DFT results

With r²SCAN+rVV10, we obtain for the reaction O-H* + O-HfCl3* → (O)2HfCl2* + HCl (later ligand exchange; following O-H* + HfCl4 → O-HfCl3* + HCl; the grafted Hf is bonded to one O and one OH of the surface) on α-cristobalite SiO₂(101) surface with a single-silanol density of 4.9 nm⁻² (1.63 nm² cell) a d(H–Cl) at the TS (bond formed) of 1.44 angstrom, a d(Hf–O) at the TS (bond formed) of 2.05 angstrom, a R(O-H) in the transition-state geometry, bond broken of 1.36 angstrom, a R(Hf-Cl) in the transition-state geometry, bond broken of 2.80 angstrom and a lower-bound estimate of the transition structure's imaginary frequency of 307 cm-1.

With r²SCAN+rVV10, we obtain for the reaction Si-H* + AlCl3 → Si-AlCl2* + HCl (ligand exchange on a hydrogen-ended surface) on H-terminated Si(111) (one H per surface Si atom) (1.15 nm² cell) a TS bond length of the new H-Cl bond of 1.47 angstrom, a TS bond length of the new Al-Si bond of 2.54 angstrom, a saddle-point distance R(Si···H) of the bond broken in the reaction of 2.09 angstrom, a saddle-point distance R(Al···Cl) of the bond broken in the reaction of 2.33 angstrom and a lower bound on the imaginary barrier frequency ω‡ of 555 cm-1.